DFT results

| Crystal | Space group | Case | Method | Density of states within about 0.4 eV of the Fermi energy [states/eV per atom] |
|---|---|---|---|---|
| iron (Fe) | No. 229 | without spin polarization | LDA | 2.834 |
| Ti7C3N4 | No. 107 | 3 GPa | PBEsol | 0.313 |
| SnSi5C3Ge3 | No. 156 | -1% axial strain in the [0001] direction | WC | 0.121 |
| BiPd | Cmc21 | +1.5% uniaxial strain along [100], other dimensions held | LAK | 0.448 |